Calculated properties

Compound	Case	Theory	Mean static permittivity (at fixed strain)	Lowest principal static permittivity (at fixed strain)	Middle principal static permittivity (at fixed strain)	Highest principal static permittivity (at fixed strain)
Pr-doped m-Hf0.5Zr0.5O2 (P21/c), 12.5 cat% Pr, with 3.12% compensating O vacancies	σ = 0, single SQS configuration, Hf14Zr14Pr4O62	r²SCAN+rVV10	19.1	16.3	19.7	21.2